Pd2CaSi2 in No. 139; DFT-r2SCAN; density: 5.90 g/cm³; energy above competing phases: -47 meV/atom; cohesive energy: 4.74 eV/atom; states at Fermi level: 0.51 per eV per atom